First-principles data

V3Si5As [C2, #5]; r²SCAN+rVV10; volume 12.7 Å^3/atom
Ti24Ta2O53 [C2, #5]; r²SCAN+U; magnetic moment 0.00 Bohr magnetons per atom